an O vacancy with added S near the interface of amorphous SiO2 on amorphous InGaZnO4 (model 2), 1.3 Å into the amorphous InGaZnO4 from interface 2 by r²SCAN (remark: one site in one model; the glass itself may hold the carrier; includes a wider rearrangement of the stack; its depth differs with its charge; the same calculation in HSE06 missed its lab check) → trap energy ET − EV for the +2/0 transition, with respect to the a-InGaZnO4 valence band 1.09 eV
oxygen-vacancy–hydrogen complex near the interface of an amorphous Al2O3 film on amorphous InGaZnO4, 1.2 Å deep in a-Al2O3, measured from interface 1 by HSE (remark: one site in one model; a metastable level; the glass itself may hold the carrier; the passivant doesn't stay bonded at the defect; includes a wider rearrangement of the stack; this method missed its lab check) → trap energy ET − EV for the +2/+1 transition, with respect to the a-InGaZnO4 valence band 1.93 eV